Calculated properties

formula & symmetry & system & theory & remark & result \\
\hline
gas-phase reaction cyclo[C(CH2CH3)(SiCl3)CHCHCHCH] → cyclo[C(SiCl3)CHCHCHCH] + C2H5 & - & - & ωB97M(2)//PBE0-D3(BJ) & - & 298 K enthalpy of reaction 304.5 kJ/mol \\
Si₄O₅N₂ film on the Si(001) substrate & - & Si atom (bonded to 1 O at 1.64 Å, 2 N at 1.73 to 1.76 Å and 1 Si at 2.52 Å; 1.4 Å from the defect's centre; 5.0 Å into the amorphous Si4O5N2 from the interface) at an O vacancy (charge 0; 4.8 Å into the amorphous Si4O5N2 from the interface) in a stack & HSE06 ΔSCF & atoms' shifts narrowly missed their lab check; one small model of the interface; the frozen core made Si's shifts 12% too large in test molecules & Si 2p BE shift vs. the same atom without the defect -0.65 eV \\
cubic boron arsenide & F4̄3m & V_B defect, net magnetization 2 μB (q = -1), 1 μB (q = -2) & DD-r²SCAN & the spin is unsure; such values missed their lab check & vertical photoluminescence energy for electron capture at charge -1 0.61 eV; E_abs for electron photoemission to the conduction band from q = -2 (vertical) 0.90 eV; classical (Franck-Condon) emission energy for radiative hole capture at charge -2 0.98 eV; vertical photoionisation energy for hole release from charge state -1 1.27 eV \\
a-TiO₂ slab with 4.1 surface OH per nm² & - & reaction O-H* + Ru(EtCp)2 → O-Ru(EtCp)* + EtCpH (Ru(EtCp)2 = bis(ethylcyclopentadienyl)ruthenium) at a full inhibitor layer of butylphosphonic acid (bound by BuPO3H2 + OH* → PC4H10O3* + H2O; 3.4 per nm²), 1.46 nm² supercell, gas pressure 10 Pa & transition-state theory on r²SCAN+rVV10 & not checked against measurements; from a constrained structure, not a true saddle; its electronic state is in doubt; one patch of a glass that a learned potential made; with estimated vibrations & base-10 logarithm of the Arrhenius A factor for reaction from the adsorbed precursor state in s⁻¹ at 250 °C 12.7; log k (base 10, k in s⁻¹) for the surface reaction from the adsorbed state at 250 °C -71.2 \\
trigonal tantalum hemicarbide & P3̄m1 & Ni_C defect, chemical-potential range limited by precipitation of the pure elements or by vacancies forming spontaneously, without other compounds as competing phases & optB86b-vdW on r²SCAN geometries & not checked against measurements & solution energy of Ni under Ta-rich conditions, relative to bulk Ni 3.22 eV; solution energy of Ni under C-rich conditions, relative to bulk Ni 5.21 eV \\
skutterudite nickel triphosphide & - & - & optB88-vdW//rev-vdW-DF2 & not checked against measurements & enthalpy of formation at 298 K from solid Ni and black phosphorus (harmonic approximation) -0.291 eV atom⁻¹ \\
gas-phase dissociative ionization e⁻ + BEtCl → BEt⁺ (rearranged) + Cl + 2 e⁻ & - & - & ωB97M-V//ωB97X-D3(BJ) & not checked against measurements & 0 K thermochemical threshold energy 12.55 eV \\
low-density amorphous InGaZnO₄ (5.24 g/cm³) & - & O atom (bonded to 2 In and 2 Zn; 2.56 Å from the defect) at interstitial H (charge -1; as H on metal; nearest metals Zn at 1.6 Å, Zn at 1.7 Å, Ga at 2.7 Å, Zn at 3.1 Å and In at 3.1 Å) & r2SCAN & not checked against measurements; a learned potential made the glass; usually not the lowest form at this charge; without the cell's charged background, about 0.2 eV higher per unit of positive charge; with the core hole its sign may differ & O 1s binding energy shift without final-state effects, relative to the O average in the defect-free film -0.47 eV; initial-state O 1s core-level binding energy shift relative to the same atom in the defect-free structure -0.17 eV \\
clean (111) surface of copper & - & reaction [C4H9O3P]H* + RuCp2 → [C4H9O3P]Ru(C5H5)* + CpH (RuCp2 = bis(cyclopentadienyl)ruthenium) at a full inhibitor layer of butylphosphonic acid (bound by BuPO3H2 → PC4H10O3* + ½ H2; 5.4 per nm²), 1.48 nm² supercell, gas pressure 10 Pa & transition-state theory on optB88-vdW//r²SCAN+rVV10 & not checked against measurements; from a constrained structure, not a true saddle; with estimated vibrations & log k (base 10, k in s⁻¹) for the surface reaction from the adsorbed state at 250 °C -44.3 \\
pristine rhodium (111) substrate & - & surface Rh atom (bonded to 9 Rh, and to C of the adsorbate; level with the adsorbate-free surface's top heavy atom; one of 6 alike) beside reacted InMe3 (split into CH3In (on Rh) and 2 × CH3 (on Rh)), θ = 1.01 nm⁻² & r²SCAN on r²SCAN+rVV10 geometries & other products may be lower & initial-state Bader charge of Rh (no core hole) 0.04 e; Bader atomic charge q(Rh) in the core-hole final state, hole charge counted -0.07 e; spread of the Rh 3d5/2 initial-state shifts across like atoms (highest minus lowest) 0.08 eV \\
abstraction IrF₆(g) + H(g) → IrF₅(g) + HF(g) & - & - & r²SCAN-D4//ωB97X-D3(BJ) & the same calculation in ωB97M-V missed its lab check on activation energies; spin-contaminated; part of the path wasn't followed, so the barrier may be higher; strong spin-orbit coupling is left out & 298 K activation enthalpy for the triplet channel measured from the separated-reactant asymptote -18.8 kJ/mol \\
B at the Σ7 (0001) twist boundary in hexagonal close-packed Ru & - & one solute per 1.33 nm² of boundary area & RPBE & only its sign in r2SCAN was checked against measurements & Δ(2γ_int) per solute atom in the Rice-Wang model, solute at its most stable site on either fracture surface (negative = embrittling) 0.29 eV \\
GeS₂ in the amorphous state & - & one He atom, saddle-point configuration at one amorphous cell's bottleneck, nearest atom 2.71 Å from the bottleneck center in the gas-free matrix, minimum penetrant–matrix distance He–S 2.75 Å & r²SCAN+rVV10 & a learned potential made the glass & highest harmonic vibrational wavenumber of the guest in the rigid glass 300 cm⁻¹; guest harm. vib. freq. (2nd highest, glass fixed) 220 cm⁻¹ \\
N substituting for O, with H added, near the a-Al₂O₃/a-InGaZnO₄ interface & - & 2.7 Å into the a-InGaZnO₄ from interface 2 & HSE06 & one site in one model; the glass itself may hold the carrier; includes a wider rearrangement of the stack; an unsure charge correction; its depth differs with its charge; this method missed its lab check & (+3/0) charge transition level above the a-InGaZnO₄ VBM 1.99 eV \\
a-SiO₂ slab with 4.1 surface OH per nm² & - & reaction Ru(tmm)(CO)3 → Ru(tmm)(CO)2* + CO (Ru(tmm)(CO)3 = tricarbonyl(trimethylenemethane)ruthenium) at a full inhibitor layer of (dimethylamino)trimethylsilane (bound by SiMe3(NMe2) + H* → SiC3H9* + C2H7N; 2.8 per nm²), 1.45 nm² supercell, gas pressure 10 Pa & transition-state theory on optB88-vdW//r²SCAN+rVV10 & not checked against measurements; from a constrained structure, not a true saddle; one patch of a glass that a learned potential made; the slab has a lower form; with estimated vibrations & Arrhenius activation energy at 250 °C, relative to the adsorbed state 3.30 eV; log k (base 10, k in s⁻¹) for the surface reaction from the adsorbed state at 250 °C -19.9; log10 of the reactive sticking probability at 250 °C -31.6 \\
diamond cubic Si & Fd-3m & interstitial Al & DD-RSH-CAM & a further charge may be stable; a charge may not be stable; a lower state may be missing; this method missed its lab check & upper limit of the stable charge-state range 2 e \\
solid Cu(C8H14NO)2 (C8H14NO has SMILES CC([O-])=CC(C)=NC(C)C) & - & molecular solid, C2/c, 2 f.u. per primitive cell & PBE0-D4//rev-vdW-DF2 & the same calculation in rev-vdW-DF2 missed its lab check on differences between like compounds & static-lattice sublimation energy 110.4 kJ/mol; ΔH_subl at T = 298 K 106.5 kJ/mol; D4 contribution to ΔE_sub (static) 121.2 kJ/mol \\
Ruddlesden-Popper Sr2TiO4 & - & (001) film at 0% biaxial strain, space group I4/mmm, the ideal Ruddlesden-Popper cell's axes a ≤ b & PBEsol on r²SCAN+rVV10 geometries & this method missed its lab check & clamped-ion permittivity ε∞,a 5.14; high-frequency dielectric constant along b 5.14; ε∞ (E ∥ c) 4.82 \\
monoclinic (P21/c) HfO2 with Zn on 9.38% of the cation sites and compensating vacancies on 4.69% of the O sites & - & stress-free, one quasi-random Hf29Zn3O61 cell & r²SCAN+rVV10 & not checked against measurements & average ion-clamped dielectric constant ε∞ 4.47 \\
amorphous HfO2 with 6.7 OH per nm² & - & Ga atom (bonded to 3 C, and to O of the surface) of intact adsorbed GaEt3, coverage 0.84 per nm² & PBEsol ΔSCF on r²SCAN+rVV10 geometries & its lab check passed, but had no case like this; one small patch, and a learned potential made the glass; its calibration, in a metal, may not carry over & EB(Ga 2p3/2) (adsorbate-free surface E_vac = 0, calibrated to one experimental line) 1120.17 eV \\
clean (110) surface of molybdenum & - & reaction Ru(tmm)(CO)3 → C7H5O3Ru* + H* (by C-H scission; Ru(tmm)(CO)3 = tricarbonyl(trimethylenemethane)ruthenium) at a full inhibitor layer of pyridine (bound by pyridine → C5H4N* + ½ H2; 4.6 per nm²), 1.54 nm² supercell, gas pressure 10 Pa & transition-state theory on r²SCAN+rVV10 & not checked against measurements; with estimated vibrations & Arrhenius activation energy at 250 °C, relative to the adsorbed state 2.06 eV; base-10 logarithm of the Arrhenius A factor for reaction from the adsorbed precursor state in s⁻¹ at 250 °C 10.6; log k (base 10, k in s⁻¹) for the surface reaction from the adsorbed state at 250 °C -9.2; log10 of the rate constant of the reverse reaction in s⁻¹ at 250 °C 1.3; log10 of the reactive sticking probability at 250 °C -23.1 \\
adsorbed bromine atom on Si-terminated TiSi₂(111) (C54 phase) in the presence of 8.8 preadsorbed Si atoms per nm² & - & periodic surface cell of 1.36 square nanometres & RPBE//rev-vdW-DF2 & the same calculation in rev-vdW-DF2 missed its lab check on clean surfaces & adsorption energy E_ads (negative = bound) -2.38 eV; shift in adsorption energy vs. the clean surface (positive if weaker) 0.03 eV \\
cubic titanium mononitride & Fm3̄m & close-packed A-type step (square microfacet) on the N-terminated (111) surface, (223) vicinal model, 12.0 Å terrace width, non-reconstructed one-layer step, energetically preferred edge termination in PBEsol halfway between the chemical potential limits, 3-coordinate N as its lowest-coordinated atom, nitrogen deficiency of 0.33 atoms per edge repeat referenced to crystal and terraces & LDA on rescaled PBEsol geometries & such dipoles came out smaller than the few measured ones & electric dipole moment of one repeat length of step (positive for work function change ΔΦ < 0) 0.980 D \\
cubic ruthenium aluminide & Pm3̄m & isolated 3.01 nm thick (111) slab, 35 atomic layers thick, Al-terminated top and bottom, current in the [101̄] direction at 300 K & r2SCAN & not checked against measurements & ballistic conductance per width G/W at -0.2 eV relative to the Fermi level 39.3 G₀/nm; ballistic conductance per width G/W at -0.1 eV relative to the Fermi level 36.5 G₀/nm; ballistic conductance per width G/W at +0.1 eV relative to the Fermi level 31.9 G₀/nm; ballistic conductance per width G/W at +0.2 eV relative to the Fermi level 28.6 G₀/nm \\
gas-phase reaction Cu(hfac)(PMe3) → Cu(hfac) + PMe3 & - & hfac: hexafluoroacetylacetonato & a collision-limit estimate on CCSD(T)//PBE0-D3(BJ) & not checked against measurements & log10 of an upper bound on the high-pressure rate constant in s⁻¹ at 200 °C -3.7; log10 of an upper bound on the high-pressure rate constant in s⁻¹ at 300 °C 0.1; log10 of an upper bound on the high-pressure rate constant in s⁻¹ at 400 °C 2.8 \\
Al/F co-substituted tetragonal ZrO₂ of space group P42/nmc, with Al on 3.12% of cation sites and F on 1.56% of anion sites & - & fully relaxed Zr₃₁AlO₆₃F supercell, one special quasi-random structure & PBEsol & not checked against measurements & average ion-clamped dielectric constant ε∞ 5.49 \\
gas-phase dissociation Ni(N2)⁻ (in loosely held pieces) → Ni⁻ + N2 & - & - & ωB97M-V//ωB97X-D3(BJ) & not checked against measurements; unsure, as CCSD(T) disagrees; the double hybrid and the other functionals disagree & dissociation energy at 0 K 0.03 eV \\
the gas-phase dissociative electron attachment e⁻ + BiS → Bi⁻ + S & - & - & ωB97M-V//ωB97X-D3(BJ) & not checked against measurements & 0 K thermochemical threshold energy 2.15 eV \\
SiF₃CH₃(a) → CH₃(a) + SiF₃(a) on the tungsten (110) surface & - & - & harmonic transition-state theory on RPBE//rev-vdW-DF2 & DFT didn't follow the whole path & log10 of the reverse reaction rate per site in s⁻¹ at unit coverages and 300 °C -2.0; reactive sticking coefficient at 300 °C (log10) -15.5 \\
bare (0001) face of alpha-phase Al₂O₃ & - & ligand transfer O* + NbCl5 → O-NbCl4* + Cl*, which hands Cl to a top Al atom (originally bonded to 3 O), in-plane supercell area: 1.37 nm2 & rev-vdW-DF2//r²SCAN+rVV10 & not checked against measurements; a higher saddle may lie on the way & activation energy from the adsorbed state 0.07 eV; transition-state energy vs. reactants at infinite separation -2.65 eV; activation energy of the reverse reaction 0.58 eV; overall energy barrier (largest energy rise from any state to any later state) 0.07 eV \\
OSG (SiCOH) with one methyl group per Si atom (modeled as Si₂₂C₂₂O₃₃H₆₆) & - & reaction Si-CH3 + H2 → Si-H + CH4 of one molecule with one Si-CH3 bond, pre-reaction complex at one representative 1.84 Å Si–C bond, attacked Si coordinated by 3 O and 1 C, leaving C by 3 H and 1 Si at 111°, 111° and 111° to that bond & r²SCAN+rVV10 & the glass is a bond-switching model & q_Bader(attacked Si) 3.16 e; Bader charge on the leaving C atom -0.73 e; Bader charge on the attacking H atom of the molecule -0.02 e; partial charge (Bader) on the transferred H 0.02 e \\
adlayer of SiH on the Si termination of Mo₅Si₃(110) & - & periodic surface cell of 1.01 square nanometres & rev-vdW-DF2 & - & WF at 1.0 per nm² 4.75 eV; average Bader charge per adsorbate at a coverage of 1.0 nm⁻² -0.05 e; WF at 6.0 per nm² 4.57 eV; average Bader charge per adsorbate at a coverage of 6.0 nm⁻² -0.01 e; WF at 8.0 per nm² 4.58 eV; average Bader charge per adsorbate at a coverage of 8.0 nm⁻² -0.01 e \\